| formula | space group | system | method | remark | ΔE_f [eV] |
|---|---|---|---|---|---|
| hexagonal HfIrGe | P6_3mc, #186 | neutral hafnium antisite on the germanium site, 36-atom cell, μ_i = μ_i(pure element) | SevenNet-l3i5 (machine-learned potential) | - | 1.32 |
| triclinic In2Ga5Sb7 | P1, #1 | neutral lithium interstitial, 28-atom cell, μ_i = μ_i(pure element) | LAK | doubtful: it includes the strain energy of another functional's geometry | 0.49 |
| monoclinic ordered In0.2Ga0.8As0.2Sb0.8 | Cm, #8 | neutral vacant gallium site (next to 1 As and 3 Sb), 30-atom cell, μ_i = μ_i(pure element) | r2SCAN+D3(BJ)-ATM+SOC | doubtful: it includes the strain energy of another functional's geometry | 2.62 |
| hexagonal CrCo3 | P6_3/mmc, #194 | neutral hydrogen interstitial, 24-atom cell, Co-rich growth conditions | r²SCAN | doubtful | -5.34 |